| formula | space group | case | functional | remark | result |
|---|---|---|---|---|---|
| F⁻-mediated splitting of Ge(OH)-OGeOH (GeO model cluster) at its Ge–O bond under aqueous conditions | - | 3 added explicit waters, c(etchant) = 1 mol/L, along the associative path | r2SCAN-D4/SMD//B3LYP-D4 | this method missed its lab check | Gibbs energy of the fourth transition state relative to the separated reactants (Ge-F forms and Ge-O breaks, 25 °C) 31.7 kJ/mol; Gibbs free energy of the product complex relative to the separated reactants at 25 °C -32.4 kJ/mol |
| CeO2 | Fm-3m | fluorite-type structure, in shear on (001) along [100], other stresses relaxed | r²SCAN | not checked against measurements; approximate; only a few wavevectors were tested | true stress at the onset of the first instability (soft phonon mode) 12.9 GPa; critical engineering shear strain γ$_{c}$ for the first lattice instability 24.5 % |
| In$_{2}$O$_{3}$ in the amorphous phase | - | O atom (bonded to 3 In at 2.04 to 2.16 Å), melt-quench model no. 5, without defects | HSE06 on r2SCAN geometries | such values missed their lab check; a learned potential made the glass | ¹⁷O C_Q 1.91 MHz |
| clean W(110) | - | N atom (bonded to 2 N, and to W of the surface) of intact adsorbed benzotriazole, surface coverage 0.88 nm⁻² | r2SCAN ΔSCF on r2SCAN+rVV10 geometries | not checked against measurements | core-level N 1s binding-energy shift (relative to N bonded to 2 N in gaseous benzotriazole, after adding the adsorbate-free surface's work function) -2.11 eV; initial-state part of the N 1s shift (relative to N bonded to 2 N in gaseous benzotriazole, after adding the adsorbate-free surface's work function) 0.99 eV; final-state (screening) part of the N 1s shift (relative to N bonded to 2 N in gaseous benzotriazole, after adding the adsorbate-free surface's work function) -3.10 eV |
| ordered InAs$_{0.25}$P$_{0.75}$ | P$\bar{4}$3m | gold in an interstitial position, atomically ordered alloy | DD-RSH-CAM | a lower state may be missing; this method missed its lab check | maximum stable charge state 1 e; lowest stable net charge 0.00 e |
| otherwise bare GaN(10$\bar{1}$0) | - | reaction NH3(g) + CH3* → NH2* + CH4(g) (exchange with a surface group; the molecule's H atom bonds to the surface group's C atom, and the rest of the molecule stays on the surface) at a surface Ga atom, next to an H-covered N atom, in-plane cell area 1.32 nm² | HSE06-D3(BJ)//r2SCAN+rVV10 | not checked against measurements; a higher saddle may lie on the way; the barrier may be largely the molecule's release from another site; the saddle covers only a later part of the step; the saddle covers only part of the step | backward barrier from the adsorbed products 0.59 eV |
| AlEt3 adsorbed on Si(100)-(2×1), with one F on each dimer atom | - | molecular adsorbate, areal density 0.85 nm⁻² | r2SCAN+rVV10 | at best metastable, as a reacted form is lower in r2SCAN+rVV10 | shortest interfacial Al-F bond, adsorbate Al to substrate F 2.12 Å; largest change in Al-C bond length on adsorption 0.022 Å; largest change in C-H bond length on adsorption 0.011 Å |
| diamond (carbon) | - | tin at a substitutional site next to boron at a substitutional site, charge 0, spin 1/2, about C3v symmetry, nucleus: B with 3 C at 1.54 Å and 1 Sn at 1.94 Å, part of the defect and with the most spin | PBEsol on HSE06 geometries | - | isotropic component of the boron-11 hyperfine interaction 66.7 MHz; ¹¹B anisotropic hyperfine constant b (A∥ = a + 2b) 27.0 MHz; ¹¹B nuclear quadrupole coupling eQV_zz/h 1.93 MHz; integrated spin magnetization in the atom's Voronoi volume 0.319 electrons |
| O(2×2)/Ru(0001) surface with hcp-site O at 1/4 ML coverage | - | Mo atom (bonded to 3 C, and to O and 3 Ru of the surface) of intact adsorbed Mo(C6H6)2, surface coverage 0.99 nm⁻² | PBEsol ΔSCF on r2SCAN+rVV10 geometries | not checked against measurements; partly dissociated, with a bond stretched by over 18%; at best metastable, as a reacted form is lower; a bond of the surface opens; less sure for a transition metal in a compound | Mo 3d5/2 BE shift from Mo with 12 bonded C neighbors in Mo(C$_{6}$H$_{6}$)$_{2}$ vapor (WF of the adsorbate-free surface added) 0.78 eV |
| initially bare α-Al2O3(1-102), after replacing 8.2 O per nm² by S | - | reaction O(surface) + H2S(g) → S(surface) + H2O(g), surface area of 1.22 nm² per cell | (RPA+rSE)@PBEsol//r2SCAN+rVV10 | not checked against measurements; a rebuilt layer, which a real surface needn't reach | coverage-averaged reaction energy, 0 → this coverage 0.94 eV |
| a free-standing (10-10) film of 6 cation layers cut from wurtzite (P63mc) ZnO | - | 2×1 cell, bare, doped with 2 N for O and 1 O vacancy per 34 Å² cell, dopants in the second cation layer | one-shot HSE06 on r2SCAN+rVV10 orbitals and geometries | not checked against measurements | nitrogen doping energy ΔE for film + NH$_{3}$ → doped film + H$_{2}$O 2.587 eV per N |
| Mo$_{3}$Al | Pm$\bar{3}$n | vacancy-mediated migration of silicon, starting from Si_Mo + V_Mo, lowest-energy pair with Si moved to the Al site | r²SCAN | not checked against measurements; the host rearranges differently round the pair and the lone vacancy | E$_{b}$(solute–vacancy), with E$_{b}$ > 0 for attraction 1.33 eV |
| vapor-phase ligand metathesis of GaH$_{2}$F with AlH$_{3}$ giving GaH$_{3}$ and AlH$_{2}$F | - | - | ωB97X-D3(BJ) | - | length of the reacting Ga–F bond in the first reactant 1.76 Å; MBO of the reacting Ga–F bond in reactant 1 0.95; Hirshfeld charge of Ga in the first reactant 0.54 e; length of the reacting Al–H bond in the second reactant 1.59 Å; Mayer bond order of the reacting Al-H bond in the second reactant 0.95; charge on the aluminum centre in the second reactant by Hirshfeld partitioning 0.49 e |
| perfect CsCl-structured RhAl | - | stretched perpendicular to the (111) plane at 0 K, zero lateral and shear strain, smallest unit cell, which cannot slip, positive values tensile | PBEsol | - | normal stress at 30% strain 30.2 GPa; normal stress at 33% strain 29.9 GPa; normal stress at 36% strain 29.6 GPa |
| monoclinic hafnium oxide | P2$_{1}$/c | substitutional yttrium impurity at the hafnium site next to a substitutional tin impurity at the hafnium site, charge 0, spin 1/2, about C1 symmetry, nucleus: O with 3 Hf at 2.05 to 2.13 Å, 2.74 Å from the atom with the most spin | r2SCAN on HSE06 geometries | in a test radical the isotropic part was over 25% off the all-electron value | isotropic hyperfine parameter a for ¹⁷O -4.75 MHz; ¹⁷O dipolar hyperfine coupling T (A∥ = a$_{iso}$ + 2T) -5.45 MHz |
| single interstitial Ag atom in a-ZrSiO$_{4}$ | - | total cell charge +1, mean over cells of the lowest-energy site | r²SCAN | this method missed its lab check; a learned potential made the glass | nearest-neighbour distance from Ag 2.26 Å |
| V2AlC | P63/mmc | Cl trapped at a vacancy of Al, Cl next to 3 V, including the vacancy's formation, Cl taken from Cl2 gas, removed Al referred to the pure element | RPBE on rescaled r2SCAN geometries | not checked against measurements | E$_{sol}$ (no ZPE) 2.49 eV; ΔE$_{sol}$ (with r2SCAN ZPE correction) 2.53 eV |
| Ge | Fd-3m | ordered alloy with As on 1 of 16 Ge sites, neutral Ge15As cell of symmetry F-43m, in shear on (111) along [11-2], other stresses relaxed | HSE06 on r2SCAN geometries | on a coarse k-mesh that may miss the band edges | E$_{g}$ at the highest stress reached in r2SCAN (highest filled to lowest empty state, 0 if the impurity supplies carriers) 0.00 eV |
| SiC (polytype 4H, P63mc) with 7.6×10²⁰ cm⁻³ of Cd impurities at 1.56% occupancy of the C sublattice | - | periodic neutral impurity centers of 3m symmetry, hexagonal site with a first shell of 4 Si, pristine r2SCAN lattice vectors, non-SOC calculation | r²SCAN | not checked against measurements | calculated majority-spin in-gap impurity band centroid above the valence band edge 1.60 eV; calculated low-energy edge of the spin-majority impurity band (IB) in the forbidden gap, measured from the VB top 1.36 eV; calculated upper edge of the majority-spin impurity band in the gap, measured from the valence band maximum 1.87 eV; majority-spin in-gap impurity band (IB) filling factor 100 %; proportion of the impurity-induced majority-spin gap states residing on cadmium 29 %; weight of the majority-spin in-gap impurity band on the neighbors of Cd 28 % |
| initially clean Al(110) with 8.9 Cl atoms added per nm² | - | recoil ejection of AlCl2 from the surface, 3.123 eV kick of the AlCl₂ group as a whole away from the surface along its normal, attached through 2 Al-Cl bonds, Al 1.66 Å below the topmost atom, 0.90 nm² cell at 0 K, one trajectory, fragment = kicked atoms with any co-departing ligands, minus dropped ones | r2SCAN molecular dynamics | may be off, as the trajectory didn't conserve energy well | greatest force pulling the departing fragment back 2.31 eV/Å; height of the departing fragment above its starting position at the greatest restoring force 1.08 Å |
| decomposition Si$_{3}$H$_{8}$* → SiH$_{3}$SiH$_{2}$* + SiH$_{3}$* at 0.6 iPr-dad nm⁻² precoverage on Co/Si-terminated CoSi(100) | - | 1.56 nm² cell, iPr-dad: 1,4-diisopropyl-1,4-diazabutadiene | optB88-vdW//rev-vdW-DF2 | the same calculation in rev-vdW-DF2 missed its lab check on clean surfaces' barriers; the clean surface's value is doubtful; the clean surface's cell may differ in width | ΔE$_{TS}$ relative to the clean surface (gas-phase reference for both) -0.09 eV |
| reaction Ir(EtCp)(chd)* → Ir(EtCp)* + chd* on Ir(111) precovered with 5.6 CO per nm² | - | 1.61 nm² cell, chd: 1,3-cyclohexadiene | r2SCAN+rVV10//rev-vdW-DF2 | the same calculation in rev-vdW-DF2 missed its lab check on clean surfaces' barriers; the barrier may be too high, as the path starts above the reactants' lowest state; DFT didn't follow the whole path | E$_{a}$ from the adsorbed reactant 1.39 eV |
| OH-on-Ga, H-on-As terminated GaAs(110) at one adsorbate per top atom | - | etch step *Ga + *OH + HF(g) + NH3(g) → *Ga-F + H2O(g) + NH3(g) (HF turning OH into H2O, with NH3 as the proton's relay), surface area of 1.35 nm² per cell | r2SCAN+rVV10 | not checked against measurements; a lower path may exist; the surface is metastable, as it has a lower form | intrinsic barrier from the adsorbed state 0.17 eV; energy of the transition state relative to the isolated reactants -1.22 eV; backward barrier from the adsorbed product state 0.48 eV; effective activation energy E$_{a}$,eff (largest uphill climb from any state to a later one, desorption included) 1.30 eV |
| clean Mo(110) | - | gain peak (mostly the O-H stretch of OH bonded to three Mo) in the infrared difference spectrum (after less before, reacting groups only, field normal to the surface, 20 cm-1 line width) of the step H2O → OH* + H* (H2O dissociates at a bond to H), in-plane cell area of 1.1 nm² | r2SCAN+rVV10 | not checked against measurements; the product may have lower forms | gain in integrated IR intensity per cell, taken as that of one line of matching height 45 km/mol |
| WSe$_{2}$, 6 layers, stacking sequence AbA/BcB/CaC/AbA/BcB/AbA | - | anion positions in capital letters, lowest atomic plane first | LDA | not checked against measurements | in-plane lattice parameter a constrained to the monolayer value 3.252 Å; out-of-plane potential difference (top minus bottom, in vacuum) -196.7 mV; out-of-plane 2D polarization (positive upward) -1.742 pC/m |
| gaseous ReOF4 | - | name: tetrafluorooxorhenium | binary-encounter-Bethe (BEB) theory on G0W0 levels//ωB97X-D3(BJ) | not checked against measurements | total cross section for ionization by electron impact at 12 eV 0.0330 Å²; total cross section for ionization by electron impact at 15 eV 0.129 Å²; total cross section for ionization by electron impact at 20 eV 1.49 Å²; total cross section for ionization by electron impact at 30 eV 4.63 Å²; total cross section for ionization by electron impact at 50 eV 8.00 Å²; total cross section for ionization by electron impact at 70 eV 9.45 Å² |
| one He atom on free-standing monolayer 1H-WS2 with a vacancy of one W and three of its S neighbours (cut from the upper face) | - | - | rev-vdW-DF2 on r2SCAN+rVV10 geometries | r2SCAN+rVV10 missed its lab check on the few such cases measured; the defect has reconstructed, with an atom moved to another site | E$_{ads}$ in the upper-side physisorption well (negative = bound) -0.027 eV; adsorption energy (in its physisorption well on the way out below, negative if bound) -0.032 eV |
| InGaZnO$_{4}$ quenched into the amorphous state at 3 K ps⁻¹ | - | In atom (bonded to 5 O; 2.55 Å from the defect) at interstitial H (charge -1; as a hydroxyl; nearest metals Ga at 2.4 Å, Zn at 2.4 Å, In at 2.5 Å, In at 2.8 Å and Ga at 3.3 Å) | r²SCAN | not checked against measurements; a learned potential made the glass; it may ionize in a larger cell; metals trap two of the electrons, and in HSE06 such forms are almost never as stable as charge +1; includes a lasting rearrangement of the glass; without the cell's charged background, about 0.2 eV higher per unit of positive charge; with the core hole its sign may differ | initial-state contribution to the In 1s binding energy shift from the average over In atoms in the defect-free film 0.37 eV; initial-state chemical shift of the In 1s XPS binding energy from the same atom's defect-free value -0.33 eV |
| h-BN | P63/mmc | B on N's site, at the measured lattice, charge -1, spin 1/2, about C3v symmetry, nucleus: B with 3 N at 1.46 Å, 2.93 Å from the atom with the most spin, mean of 3 alike | HSE06 | - | ¹¹B nuclear quadrupole coupling eQV_zz/h 3.72 MHz; EFG asymmetry parameter η 0.14; integrated spin magnetization in the atom's Voronoi volume 0.015 electrons; N$_{p}$↑ − N$_{p}$↓ in the atom's PAW sphere 0.009 electrons |
| C6H6 adsorbed on Si/Ti-terminated Ti5Si3(0001) | - | - | detailed balance with unit sticking on optB88-vdW//rev-vdW-DF2 | the same calculation in rev-vdW-DF2 missed its lab check on binding energies; the program warned about an electronic state | common logarithm of the desorption rate coefficient k$_{des}$ in s⁻¹ at 200 °C -2.3; common logarithm of the desorption rate coefficient k$_{des}$ in s⁻¹ at 300 °C 1.0; common logarithm of the desorption rate coefficient k$_{des}$ in s⁻¹ at 400 °C 3.3 |
| 4H-silicon carbide | - | substitutional magnesium impurity at the silicon site next to a substitutional boron impurity at the silicon site, 4H polytype, charge -2, C1 symmetry, atom: the defect's B, with 4 C as neighbours | r²SCAN | - | largest eigenvalue of the on-site force-constant matrix (all other atoms held fixed) 18.8 eV/Å²; on-site force constant along the intermediate principal axis (all other atoms fixed) 15.1 eV/Å²; lowest eigenvalue of the single-atom Hessian (all other atoms frozen) 10.9 eV/Å² |
| amorphous In-Zn-O with In:Zn = 5:1 | - | O atom (bonded to 2 In and 1 Zn at 1.93 to 2.11 Å), melt-quench model no. 7, without defects | r²SCAN | such values missed their lab check; a learned potential made the glass | ¹⁷O C_Q 5.62 MHz; EFG asymmetry parameter η 0.21 |